Computed values

[HSE06 (partly with r2SCAN force constants) + T-matrix and Boltzmann transport] zinc blende GaSb (F-43m), substitutional indium impurity at the gallium site, neutral, 1e20 defects/cm³ (remark: the same calculation in r2SCAN missed its lab check): relative lowering of the 300 K lattice thermal conductivity = 27 %, additional thermal resistivity at room temperature = 9.2 m K/kW